Simulation summary

## Gd3ScO in #221, +2.4% biaxial strain in the (001) plane
PBEsol+SOC results
remark: not the ground state
N(E) within ~0.2 eV of EF: 1.136 states/eV per atom
largest on-site spin moment: 6.824 Bohr magnetons
max. abs. orbital moment on a single atom: 0.058 Bohr magnetons

## AlB2-type TiB2 in P6/mmm
r2SCAN+rVV10 results
N(E) within ~0.2 eV of EF: 0.129 states/eV per atom

## TaNbMo6 in #123, +2% biaxial strain in the (100) plane
PBEsol results
N(E) within ~0.2 eV of EF: 0.501 states/eV per atom
elastic strain energy: 15.31 meV per atom
half-trace of the in-plane stress tensor (compression negative): 7.604 GPa

## CoB in #62, +1.5% biaxial strain in the (010) plane
PBEsol results
N(E) within ~0.2 eV of EF: 0.235 states/eV per atom
elastic strain energy: 5.344 meV per atom
half-trace of the in-plane stress tensor (compression negative): 7.261 GPa